## vapor-phase ligand metathesis of MoH(O)$_{2}$Br with BH$_{3}$ giving MoH$_{2}$(O)$_{2}$ and BH$_{2}$Br
collision-limit rate theory on r2SCAN-D4//ωB97X-D3(BJ) results
remark: not checked against measurements; no saddle was found, and the real rate may be far lower; the pair may be trapped as a complex
log10 of an upper limit on the rate constant (cm³ molecule⁻¹ s⁻¹) at 100 °C in the high-pressure limit: -18.8
log10 of an upper limit on the rate constant (cm³ molecule⁻¹ s⁻¹) at 200 °C in the high-pressure limit: -16.8
log10 of an upper limit on the rate constant (cm³ molecule⁻¹ s⁻¹) at 300 °C in the high-pressure limit: -15.4
log10 of an upper limit on the rate constant (cm³ molecule⁻¹ s⁻¹) at 400 °C in the high-pressure limit: -14.4

## WH$_{3}$(O)F + H$_{2}$ → WH$_{4}$(O) + HF (gas-phase protonolysis)
collision-limit rate theory on PBE0-D3(BJ)//ωB97X-D3(BJ) results
remark: the same calculation in ωB97M-V missed its lab check on rates; no saddle was found, and the real rate may be far lower
log10 of an upper limit on the rate constant (cm³ molecule⁻¹ s⁻¹) at 100 °C in the high-pressure limit: -33.3
log10 of an upper limit on the rate constant (cm³ molecule⁻¹ s⁻¹) at 200 °C in the high-pressure limit: -27.9
log10 of an upper limit on the rate constant (cm³ molecule⁻¹ s⁻¹) at 300 °C in the high-pressure limit: -24.4
log10 of an upper limit on the rate constant (cm³ molecule⁻¹ s⁻¹) at 400 °C in the high-pressure limit: -21.9

## gas-phase oxidative addition CoCp(CO) + HBr → CoHCpBr(CO)
collision-limit rate theory on CCSD(T)//ωB97X-D3(BJ) results
remark: the same calculation in ωB97M-V missed its lab check on rates; no saddle was found, and the real rate may be far lower; a species has a lower, rearranged form; needs a change of spin, so may be far slower; another path, which needs no crossing of spins, may set the rate; may be far slower at low pressure
common logarithm of an upper bound on the second-order rate constant in cm³/molecule/s (100 °C, singlet reaction path, infinite-pressure limit): -9.5
common logarithm of an upper bound on the second-order rate constant in cm³/molecule/s (200 °C, singlet reaction path, infinite-pressure limit): -9.5
common logarithm of an upper bound on the second-order rate constant in cm³/molecule/s (300 °C, singlet reaction path, infinite-pressure limit): -9.4
common logarithm of an upper bound on the second-order rate constant in cm³/molecule/s (400 °C, singlet reaction path, infinite-pressure limit): -9.4

## vapor-phase ligand metathesis of NiCl$_{2}$ with AlI$_{3}$ giving NiClI and AlClI$_{2}$
collision theory for hard spheres 5 Å across results
remark: not checked against measurements; no saddle was found, and the real rate may be far lower; the pair may be trapped as a complex
log10 of an upper limit on the rate constant (cm³ molecule⁻¹ s⁻¹) at 100 °C in the high-pressure limit: -9.7
log10 of an upper limit on the rate constant (cm³ molecule⁻¹ s⁻¹) at 200 °C in the high-pressure limit: -9.6
log10 of an upper limit on the rate constant (cm³ molecule⁻¹ s⁻¹) at 300 °C in the high-pressure limit: -9.6
log10 of an upper limit on the rate constant (cm³ molecule⁻¹ s⁻¹) at 400 °C in the high-pressure limit: -9.5

## the gas-phase protolysis Ti(NH2)3Br + NH3 → Ti(NH2)4 + HBr
collision-limit rate theory on PBE0-D3(BJ)//ωB97X-D3(BJ) results
remark: the same calculation in ωB97M-V missed its lab check on rates; no saddle was found, and the real rate may be far lower
log10 of an upper limit on the rate constant (cm³ molecule⁻¹ s⁻¹) at 100 °C in the high-pressure limit: -24.2
log10 of an upper limit on the rate constant (cm³ molecule⁻¹ s⁻¹) at 200 °C in the high-pressure limit: -20.9
log10 of an upper limit on the rate constant (cm³ molecule⁻¹ s⁻¹) at 300 °C in the high-pressure limit: -18.8
log10 of an upper limit on the rate constant (cm³ molecule⁻¹ s⁻¹) at 400 °C in the high-pressure limit: -17.2

## gas-phase protolysis Cu(acac)2 + H2O2 → Cu(acac)(OOH) + Hacac, Hacac: acetylacetone (enol), acac: acetylacetonate
collision-limit rate theory on r2SCAN-D4//ωB97X-D3(BJ) results
remark: the same calculation in ωB97M-V missed its lab check on rates; no saddle was found, and the real rate may be far lower
log10 of an upper limit on the rate constant (cm³ molecule⁻¹ s⁻¹) at 100 °C in the high-pressure limit: -17.3
log10 of an upper limit on the rate constant (cm³ molecule⁻¹ s⁻¹) at 200 °C in the high-pressure limit: -15.2
log10 of an upper limit on the rate constant (cm³ molecule⁻¹ s⁻¹) at 300 °C in the high-pressure limit: -13.8
log10 of an upper limit on the rate constant (cm³ molecule⁻¹ s⁻¹) at 400 °C in the high-pressure limit: -12.8

## vapor-phase ligand metathesis of AlHCl$_{2}$ with BH$_{3}$ giving AlH$_{2}$Cl and BH$_{2}$Cl
collision-limit rate theory on CCSD(T)//ωB97X-D3(BJ) results
remark: not checked against measurements; no saddle was found, and the real rate may be far lower; the pair may be trapped as a complex
log10 of an upper limit on the rate constant (cm³ molecule⁻¹ s⁻¹) at 100 °C in the high-pressure limit: -17.3
log10 of an upper limit on the rate constant (cm³ molecule⁻¹ s⁻¹) at 200 °C in the high-pressure limit: -15.4
log10 of an upper limit on the rate constant (cm³ molecule⁻¹ s⁻¹) at 300 °C in the high-pressure limit: -14.2
log10 of an upper limit on the rate constant (cm³ molecule⁻¹ s⁻¹) at 400 °C in the high-pressure limit: -13.4

## vapor-phase ligand metathesis of NbHF$_{4}$ with AlH$_{3}$ giving NbH$_{2}$F$_{3}$ and AlH$_{2}$F
collision-limit rate theory on CCSD(T)//ωB97X-D3(BJ) results
remark: not checked against measurements; no saddle was found, and the real rate may be far lower; the pair may be trapped as a complex
log10 of an upper limit on the rate constant (cm³ molecule⁻¹ s⁻¹) at 100 °C in the high-pressure limit: -9.4
log10 of an upper limit on the rate constant (cm³ molecule⁻¹ s⁻¹) at 200 °C in the high-pressure limit: -9.3
log10 of an upper limit on the rate constant (cm³ molecule⁻¹ s⁻¹) at 300 °C in the high-pressure limit: -9.3
log10 of an upper limit on the rate constant (cm³ molecule⁻¹ s⁻¹) at 400 °C in the high-pressure limit: -9.2

## vapor-phase ligand metathesis of CuI with Al(CH$_{3}$)$_{2}$Cl giving CuCl and Al(CH$_{3}$)$_{2}$I
collision-limit rate theory on ωB97M-V//ωB97X-D3(BJ) results
remark: not checked against measurements; no saddle was found, and the real rate may be far lower; the pair may be trapped as a complex
log10 of an upper limit on the rate constant (cm³ molecule⁻¹ s⁻¹) at 100 °C in the high-pressure limit: -17.3
log10 of an upper limit on the rate constant (cm³ molecule⁻¹ s⁻¹) at 200 °C in the high-pressure limit: -15.6
log10 of an upper limit on the rate constant (cm³ molecule⁻¹ s⁻¹) at 300 °C in the high-pressure limit: -14.5
log10 of an upper limit on the rate constant (cm³ molecule⁻¹ s⁻¹) at 400 °C in the high-pressure limit: -13.8

## vapor-phase ligand metathesis of ScHCl$_{2}$ with AlH$_{3}$ giving ScH$_{2}$Cl and AlH$_{2}$Cl
collision-limit rate theory on PW6B95-D3(BJ)//ωB97X-D3(BJ) results
remark: not checked against measurements; no saddle was found, and the real rate may be far lower; the pair may be trapped as a complex
log10 of an upper limit on the rate constant (cm³ molecule⁻¹ s⁻¹) at 100 °C in the high-pressure limit: -18.1
log10 of an upper limit on the rate constant (cm³ molecule⁻¹ s⁻¹) at 200 °C in the high-pressure limit: -16.0
log10 of an upper limit on the rate constant (cm³ molecule⁻¹ s⁻¹) at 300 °C in the high-pressure limit: -14.7
log10 of an upper limit on the rate constant (cm³ molecule⁻¹ s⁻¹) at 400 °C in the high-pressure limit: -13.7

## the gas-phase abstraction Mo((CH3)3CN)2(N(CH3)2)2 + OH → Mo((CH3)3CN)2(CH3NCH2)(N(CH3)2) + H2O
collision theory for hard spheres 5 Å across results
remark: not checked against measurements; no saddle was found, and the real rate may be far lower
log10 of an upper limit on the rate constant (cm³ molecule⁻¹ s⁻¹) at 100 °C in the high-pressure limit: -9.3
log10 of an upper limit on the rate constant (cm³ molecule⁻¹ s⁻¹) at 200 °C in the high-pressure limit: -9.2
log10 of an upper limit on the rate constant (cm³ molecule⁻¹ s⁻¹) at 300 °C in the high-pressure limit: -9.2
log10 of an upper limit on the rate constant (cm³ molecule⁻¹ s⁻¹) at 400 °C in the high-pressure limit: -9.1

## Al(OH)$_{2}$Cl + H$_{2}$O → Al(OH)$_{3}$ + HCl (gas-phase protonolysis)
collision-limit rate theory on r2SCAN-D4//ωB97X-D3(BJ) results
remark: the same calculation in ωB97M-V missed its lab check on rates; no saddle was found, and the real rate may be far lower
log10 of an upper limit on the rate constant (cm³ molecule⁻¹ s⁻¹) at 100 °C in the high-pressure limit: -13.2
log10 of an upper limit on the rate constant (cm³ molecule⁻¹ s⁻¹) at 200 °C in the high-pressure limit: -12.5
log10 of an upper limit on the rate constant (cm³ molecule⁻¹ s⁻¹) at 300 °C in the high-pressure limit: -12.0
log10 of an upper limit on the rate constant (cm³ molecule⁻¹ s⁻¹) at 400 °C in the high-pressure limit: -11.7